Simulation summary

Within AM05, VW3 (#65) (+1.6% biaxial strain parallel to (010)) is found to have a computed band gap of 0.00 eV.
Within r2SCAN, fluorite-type platinum dialuminide (#225) (+1% biaxial strain parallel to (001)) is found to have a density of states within about 0.2 eV of the Fermi level of 0.381 states/eV per atom and a mean Fermi velocity of 10.30 10⁵ m/s.
Within PBEsol, CsRbI2 (#123) is found to have a mean electron effective mass of 0.31 m_e.
o-hafnium(IV) oxide (#29) (under uniaxial strain of +0.8% in the [100] direction) was studied in PBEsol, where its energy relative to the unstrained cell equals 0.702 meV/atom and its uniaxial stress, positive in tension equals 2.505 GPa.
Within vdW-DF-cx, SnSi4C3Ge2 (#156) is found to have a density of states within about 0.2 eV of the Fermi level of 0.215 states/eV per atom.
Within PBEsol, osbornite (titanium(III) nitride) (under uniaxial strain of +1.5% in the [111] direction) (remark: without LO-TO splitting) is found to have a highest zone-center phonon frequency of 530 cm-1.
Within rev-vdW-DF2, Pb3GeO4 (#8) (P = 3 GPa) is found to have a volume of 16.7 Å³/atom.
tetragonal bismuth(III) oxychloride (P = 2 GPa) was studied in PBE+D3(BJ), where its lowest optical phonon at the zone centre (negative if imaginary) equals 73.88 cm⁻¹ and its mean electronic relative permittivity equals 6.289.